Task: estimate the PBEsol result for random substitution of aluminum by nickel in Ni₂Al₃ [P3̄m1] (Al-site fraction 10%, overall site fraction 6.0/100).
Answer: ρ 5.20 g cm⁻³ and volume change relative to the perfect crystal with the same number of lattice sites (uncertainty at least 0.5 percentage points) -1.3 %

Q: What does rev-vdW-DF2 give for solid Ga(C11H13N2O)(Me)2 (C11H13N2O has SMILES CC([O-])=CC(C)=NCc1ccccn1) (molecular crystal, space group Pnma, 4 formula units per primitive cell, hypothetical packing copied from the Al analogue)?
A: The ρ is 1.426 g cm⁻³, the min(a, b, c) is 7.298 Å, the intermediate unit cell dimension is 7.774 Å and the largest lattice constant is 23.725 Å.

Q: What does r2SCAN+rVV10 give for tetragonal Hf₀.₅Zr₀.₅O₂ (P42/nmc) (film constrained in plane to the (011) net of the polar phase, biaxially strained by +1%, own lowest-energy orientation, alloy modeled by one Hf₁₆Zr₁₆O₆₄ SQS)?
A: The mass density is 8.165 g cm⁻³ and the effective polar-mode frequency is 104 cm^-1.

Task: estimate the rev-vdW-DF2 result for solid Zn(tmeda)(C3H9SSi)2 (C3H9SSi has SMILES C[Si](C)(C)[S-]) (molecular crystal, SG C2/c, 6 f.u./primitive cell, disordered structure treated as ordered).
Answer: ρ 1.258 g cm⁻³ and lattice parameter along the unique axis 14.178 Å